{"compound": "VRh2Ir intermetallic", "space_group": "Amm2", "method": "DFT (r2SCAN)", "interband ε2 at 3 eV": 31, "interband ε2 at 5 eV": 8.3}
{"compound": "La2Ir4Ga3Ge", "space_group": "P-4m2", "method": "DFT (r2SCAN)", "interband ε2 at 3 eV": 14, "interband ε2 at 5 eV": 8.0}
{"compound": "FrRu2O8", "space_group": "R-3m", "method": "DFT (r2SCAN)", "interband ε2 at 3 eV": 0.93, "interband ε2 at 5 eV": 0.13}
{"compound": "BaCa2Au3 intermetallic", "space_group": "Cmmm", "method": "DFT (r2SCAN)", "interband ε2 at 0.5 eV": 39, "interband ε2 at 0.75 eV": 24, "interband ε2 at 1 eV": 19, "interband ε2 at 1.25 eV": 11, "interband ε2 at 1.5 eV": 6.4, "interband ε2 at 2 eV": 4.4}